## ordered Ag2Te0.5Se2.5 (I4/m, No. 87), (110) face, 12.3 Å thin film
rMS-RPBEl results
remark: doubtful: it includes the strain energy of another functional's geometry
specific surface energy: 0.21 J m⁻²

## zeta′-Au5Sn, (10-10) face, 4.4 Å thin film
r²SCAN results
remark: doubtful: it includes the strain energy of another functional's geometry
specific surface energy: 0.79 J m⁻²

## HfNbPd (P4/nmm, No. 129), (100) face, 6.8 Å thin film
MACE-MPA-0 (machine-learned potential) results
specific surface energy: 2.02 J m⁻²

## Mg4Sc3Ag (P4/mmm, No. 123), (110) face, 12.3 Å thin film
SOGGA results
remark: doubtful: it includes the strain energy of another functional's geometry
specific surface energy: 1.15 J m⁻²